Calculated properties

A neutral C vacancy in Ti2HfCN2 in P-3m1 (24-atom cell) was studied in AM05, where its density of states within about 0.4 eV of the Fermi level equals 0.344 states/eV per atom.

IrO2 in Pa-3 was studied in r2SCAN (remark: doubtful), where its density of states within about 0.4 eV of the Fermi level equals 0.606 states/eV per atom.

Within PW91, ordered Zr0.75Ti0.25N in #123 (at a (001) biaxial strain of +0.75%) is found to have a density of states within about 0.4 eV of the Fermi level of 0.389 states/eV per atom.

CoNi2Sn2S2 in C2/m was studied in PBE, where its density of states within about 0.4 eV of the Fermi level equals 0.559 states/eV per atom, its spin polarisation near the Fermi level equals -14.33 % and its largest spin moment on one atom equals 0.643 μB.

Within rev-vdW-DF2, Sb replacing vanadium (Sb_V) in MoVS4 in #187 (substitution level 1/4) is found to have a density of states within about 0.4 eV of the Fermi level of 0.381 states/eV per atom, a net spin moment of the cell of 0.003 μB and a largest spin moment on one atom of 0.001 μB.

Zn replacing Cu (ZnCu) (site 1 of 3) in RhCuAl2 in #25 (substitution level 1/6) was studied in PBEsol, where its density of states within about 0.4 eV of the Fermi level equals 0.314 states/eV per atom.

Within SCAN, Nb3Au in Pm-3n is found to have a density of states within about 0.4 eV of the Fermi level of 1.118 states/eV per atom.

A neutral Ni vacancy in Ni2CuZn in Fm-3m (32-atom cell) was studied in PBEsol, where its density of states within about 0.4 eV of the Fermi level equals 0.517 states/eV per atom.

B2NAs in #160 was studied in PBEsol, where its density of states within about 0.4 eV of the Fermi level equals 0.062 states/eV per atom.

Within PBE, SrIr2 in #141 (at a (001) biaxial strain of -1%) is found to have a density of states within about 0.4 eV of the Fermi level of 1.000 states/eV per atom.

Within rVV10, VMo3Te8 in #6 is found to have a density of states within about 0.4 eV of the Fermi level of 0.444 states/eV per atom.

Within PBEsol, Ga substituting for Ni (site 3 of 3) in Fe3Co4Ni5 in Pmmm (20% Ga) is found to have a density of states within about 0.4 eV of the Fermi level of 0.953 states/eV per atom, a spin polarisation near the Fermi level of -49.59 %, a net spin moment of the cell of 15.86 μB and a largest spin moment on one atom of 2.684 μB.

Within PBE, a neutral vacant Ti site (VTi) in TiZr2N3 in #164 (supercell size: 24 atoms) is found to have a density of states within about 0.4 eV of the Fermi level of 0.322 states/eV per atom.

A neutral vacant Ta site (VTa) in TaRu3 in #221 (supercell size: 32 atoms) was studied in PBEsol, where its density of states within about 0.4 eV of the Fermi level equals 1.142 states/eV per atom.

Sb replacing As (SbAs) (5-fold site) in LaIr2As2 in #67 (substitution level 1/12) was studied in PBE, where its density of states within about 0.4 eV of the Fermi level equals 0.547 states/eV per atom.

Within PBE, Ga2Al2N3As in #156 (remark: doubtful) is found to have a density of states within about 0.4 eV of the Fermi level of 0.172 states/eV per atom.

Ge replacing As (GeAs) in SrCuNiAs2 in #119 (substitution level 1/10) was studied in PBE, where its density of states within about 0.4 eV of the Fermi level equals 0.463 states/eV per atom.

Within GFN1-xTB (tight binding), Sb replacing Nb (SbNb) in NbWS2Se2 in #187 (substitution level 1/4) (remark: doubtful: it relaxed to a cell whose proportions differ from the given one's by over 8%) is found to have a density of states within about 0.4 eV of the Fermi level of 0.293 states/eV per atom.

Zn replacing Al (ZnAl) (site 2 of 3) in D023 ZrAl3 in #139 (doped with 8.33% zinc) was studied in rSCAN, where its density of states within about 0.4 eV of the Fermi level equals 0.256 states/eV per atom.

Within PBE, a neutral Be-on-Au antisite in AuBe in P213 (32-atom cell) (remark: doubtful: the average over energy may be far from the value at the Fermi level itself, and can even change the other way) is found to have a density of states within about 0.4 eV of the Fermi level of 0.175 states/eV per atom.

Te substituting for Sb in In2PSb in P3m1 (under +0.5% of biaxial strain in the (0001) plane, 1 in 9) was studied in RPBE, where its density of states within about 0.4 eV of the Fermi level equals 0.100 states/eV per atom.

Within PBE, Cl replacing N (ClN) in ZrMoN2 in #187 (substitution level 1/18) is found to have a density of states within about 0.4 eV of the Fermi level of 0.484 states/eV per atom.

Within r2SCAN, Ga replacing Si (GaSi) (next to 3 Co and 6 Ti) in TiCoSi in #157 (substitution level 1/9) is found to have a density of states within about 0.4 eV of the Fermi level of 0.616 states/eV per atom.

Within r2SCAN, Zn substituting for Ni in LaNiBN in P4/nmm (1 in 8) is found to have a density of states within about 0.4 eV of the Fermi level of 0.427 states/eV per atom.